Calculated properties

TiC6 [R-3m], u: 5.4, j: 0.2, double counting: fixed, bands: pbesol, kelvin: 600; PBEsol+DMFT at 600 K with U = 5.4 eV, J = 0.2 eV and a fixed double counting; magnetic-ion share of the DMFT DOS at the gap edge where that share is smaller (0 if gapless or if a wide band sets the gap) 0.00 %
NbVFeAl5 [I4mm], double counting: fixed, bands: pbesol, kelvin: 600; PBEsol+DMFT at 600 K with a fixed double counting; magnetic-ion share of the DMFT DOS at the gap edge where that share is smaller (0 if gapless or if a wide band sets the gap) 0.00 %
L10 FePt [P4/mmm], double counting: fixed, kelvin: 600; r2SCAN+DMFT at 600 K with a fixed double counting; magnetic-ion share of the DMFT DOS at the gap edge where that share is smaller (0 if gapless or if a wide band sets the gap) 0.00 %
CaNiPd2 [P4/mmm], double counting: fixed, bands: pbesol, kelvin: 600; PBEsol+DMFT at 600 K with a fixed double counting; magnetic-ion share of the DMFT DOS at the gap edge where that share is smaller (0 if gapless or if a wide band sets the gap) 0.00 %